Rh growth on Rh(111) by thermal ALD, half-cycle A: Rh(CH$_2$CHCH$_2$)$_3$, half-cycle B: H$_2$O$_2$, doses: 10 Pa for 2 s then 100 Pa for 10 s, with 5 s purges
functional: a mean-field microkinetic model on rev-vdW-DF2 (worse than guessing on published processes)
remark: this model missed its lab check; depends on steps whose barriers are unknown; the model has no sink for the precursor's carbon, so any that stays limits growth; no growth of Rh, with solid C favoured; that may be false, as this functional puts deposition too far uphill
net growth per cycle of rhodium at a deposition temperature of 100 °C: 0.00 atoms/nm²